formula & system & functional & remark & minimum log10 ratio of the uptake rate on Ru(0001) to that on SiOCH at 150 °C & upper limit of the log10 uptake-rate ratio Ru(0001)/SiOCH at 150 °C \\
\hline
bare Ru(0001) versus methylated amorphous SiO2 (a model of SiOCH), with 2.8 Si-CH3 and 1.4 OH per nm² & initial uptake of (2,4-dimethylpentadienyl)(ethylcyclopentadienyl)ruthenium after the inhibitor butanal (100 Pa; a full layer wherever it stays), precursor at 10 Pa & transition-state theory on r²SCAN+rVV10 (no better than guessing on published processes) & this method missed its lab check on sticking probabilities; first steps on ideal surfaces, not a film's selectivity; one patch of a glass that a learned potential made; the limits are for a further step that takes 1 s or no time; the slab may have a lower form; this approach missed its lab check on selectivity; uptake on Ru(0001) may be too high; uptake on SiOCH may be too low & 0.3 & 1.8 \\